DFT results

We ran ωB97X-D3(BJ) on the gas-phase reaction WF6 + cyclo[NHSiH2NHSiH2] → W(cyclo[NSiH2NHSiH2])F5 + HF (second reactant: a molecular model of a silazane ring of two Si; surface modeled: silicon nitride) (remark: a structure keeps a stray imaginary mode) and found that its H–N bond length (reacting bond, second reactant) is 1.00 Å and its second-reactant Mayer bond order for the H–N bond that undergoes reaction is 0.96.

When amorphous indium gallium oxide (3:1 In:Ga) with one O replaced by F (first shell of the O site before the defect is introduced: Ga at 1.93 Å, In at 2.14, 2.16 and 2.27 Å) is calculated with HSE06 hybrid DFT (remark: a learned potential made the glass; not checked against measurements; one site in one model), the E_CBM - E(+/−) is -1.21 eV.

We ran one-shot HSE06 on r2SCAN+rVV10 orbitals and geometries on a free-standing (011) film of 8 cation layers cut from polar orthorhombic (Pca21) HfO2 (polar axis c, 1×2 cell, with 3 × (OH⁻ added on the positive face and H⁺ added on the negative face) per 74 Å² cell) (remark: not checked against measurements; includes the effect of the field from its faces' net charge; it may have no barrier to the lower form; rough, as the bare film leaves this phase; only metastable) and found that its H2O adsorption energy per pair of charges placed on the faces, relative to the clean slab (negative if exothermic) is -0.840 eV.

We ran transition-state theory on CCSD(T)//PBE0-D3(BJ) on the gas-phase reaction B(OMe)3 → BH(OMe)2 + HCHO (remark: not checked against measurements) and found that its log10(k∞/s⁻¹) at 200 °C is -21.7, its log10(k∞/s⁻¹) at 300 °C is -15.5 and its log10(k∞/s⁻¹) at 400 °C is -11.1.

We ran r2SCAN meta-GGA on Rh at an interstitial site in 4H-SiC (space group P6_3mc) (total magnetization (μB): 2 for q = +1, 1 for q = 0, metastable minimum for q = 0) (remark: the spin is unsure; this method missed its lab check) and found that its E(+/0) - E_VBM is 0.93 eV and its E_CBM - E(+/0) is 1.68 eV.

When an In atom (neighbours O at 2.08, 2.10, 2.19, 2.19 and 2.20 Å; nearest metal Ga at 3.08 Å; 1.92 Å from the defect) at an O vacancy (charge +2; the missing O was bonded to 3 In; nearest metals In at 1.9 Å, In at 2.2 Å, In at 2.6 Å, In at 3.5 Å and In at 3.7 Å) in amorphous phase of In-Ga-Zn-O with 10:1:1 cation stoichiometry is calculated with r2SCAN meta-GGA (remark: such values missed their lab check, which had only other elements; a learned potential made the glass; the structure isn't a minimum in HSE06; includes a lasting rearrangement of the glass), the indium-115 quadrupolar coupling C_Q is -285 MHz and the quadrupolar asymmetry parameter η_Q is 0.61.

When the Al-terminated θ-CuAl2(110) / about 10 Å of melt-quenched TiN / Al-terminated θ-CuAl2(110) junction (lowest-energy structure of 3 small-cell samples, stack written from bottom to top, close-packed directions parallel) is calculated with DFT (PBEsol) (remark: the same calculation in r2SCAN missed its lab check; a learned potential made the glass), the rigid W_sep at the weakest rigid cut is 2.29 J m-2, the relaxed W_sep, weakest rigid-cut plane is 1.84 J m-2, the rigid work of separation (between the lower CuAl2 and the TiN) is 2.29 J/m² and the rigid work of separation (between the TiN and the upper CuAl2) is 2.70 J/m².

When a single Ni adatom on monolayer 1T-HfS2 is calculated with r2SCAN+rVV10, the nearest S neighbor distance at the minimum-energy binding site is 2.16 Å, the perpendicular height over the clean surface's highest atom, in the most favorable site is 0.34 Å, the Bader charge at the preferred adsorption site is 0.24 e and the abs(m_s) of the adatom from Hirshfeld partitioning, lowest-energy adsorption site is 0.00 μ_B.

We ran r2SCAN meta-GGA on β-Ga2O3 (C2/m) with Al on 1.67% of the Ga sites (6.3×10²⁰ cm⁻³) (periodic array of neutral dopants, site beside 6 O, at the undoped r2SCAN lattice, site symmetry m, no spin-orbit coupling) (remark: not checked against measurements; another form is close in energy, and other methods may prefer it) and found that its host-band free-carrier density normalised to the dopant density is 0.00.

We ran B2GP-PLYP-D3(BJ)//ωB97X-D3(BJ) on the gas-phase ion-pair formation e⁻ + (COF)2 → OCFCO⁺ + F⁻ + e⁻ (parent molecule: oxalyl fluoride) (remark: not checked against measurements) and found that its 0 K thermochemical limit for the reaction is 10.25 eV.

When the reaction Ca-O + H2O → Ca-OH + H-O of one molecule with one Ca-O bond in CaMgSi2O6 (amorphous) (at one 2.45 Å bond picked for a low transition state and for a low product, with the attacked Ca bonded to 5 O, and the leaving O to 1 Si, 1 Mg and 1 Ca at angles of 98° and 137° to the bond) is calculated with r2SCAN+rVV10 (remark: not checked against measurements; a learned potential made the glass; other bonds change too; the search is unsure in glasses with a metal), the E(pre-reaction complex) − E(empty glass) − E(free molecule) is -0.82 eV.

We ran rev-vdW-DF2 on r2SCAN+rVV10 geometries on one Ag atom on a defect-free, freestanding hexagonal SiO2 bilayer (remark: the same calculation in r2SCAN+rVV10 missed its lab check) and found that its adsorption energy at the most stable site, relative to the isolated atom (positive = bound) is 0.07 eV and its transition-state energy relative to the isolated atom, for passage through the sheet is 0.56 eV.